Calculated properties

1. trigonal ordered Cd₀.₅Hg₀.₅Se (P3m1): PBEsol (remark: doubtful) elastic constant C44 11.80 GPa, Poisson's ratio (Hill average) 0.378, longitudinal speed of sound in a polycrystal 3.197 km/s, transverse speed of sound in a polycrystal 1.415 km/s, elastic Debye temperature 155.4 K
2. hexagonal GaBNSb (P-6m2): PBE+D3(BJ) elastic constant C44 4.48 GPa, Poisson's ratio (Hill average) 0.292
3. tetragonal ordered Sc₀.₅Al₀.₅N (P4/mmm): SevenNet-l3i5 (machine-learned potential) elastic constant C44 169.2 GPa, Poisson's ratio (Hill average) 0.237, longitudinal speed of sound in a polycrystal 9.969 km/s, transverse speed of sound in a polycrystal 5.854 km/s, elastic Debye temperature 890.9 K
4. rhombohedral CuNiCo₃ (R3m): SevenNet-0 (machine-learned potential) elastic constant C44 35.93 GPa, Poisson's ratio (Hill average) 0.385, longitudinal speed of sound in a polycrystal 5.700 km/s, transverse speed of sound in a polycrystal 2.462 km/s, elastic Debye temperature 371.2 K
5. Mg3ZnGe2O8 (R-3m): MACE-MPA-0 (machine-learned potential) elastic constant C44 79.22 GPa, Poisson's ratio (Hill average) 0.272, longitudinal speed of sound in a polycrystal 7.671 km/s, transverse speed of sound in a polycrystal 4.291 km/s, elastic Debye temperature 647.1 K
6. rhombohedral FeCrO₃ (R32): PET-OMat-S (machine-learned potential) elastic constant C44 100.8 GPa, Poisson's ratio (Hill average) 0.291, longitudinal speed of sound in a polycrystal 8.014 km/s, transverse speed of sound in a polycrystal 4.351 km/s, elastic Debye temperature 661.1 K
7. trigonal Zr₂HfS₅Se (P3m1): PET-OMat-S+D3(BJ) (machine-learned potential) elastic constant C44 14.60 GPa, Poisson's ratio (Hill average) 0.222
8. face-centered cubic gold: PBE elastic constant C44 27.26 GPa [lab value: C44 42.4 GPa (fcc, single crystal, 300 K)]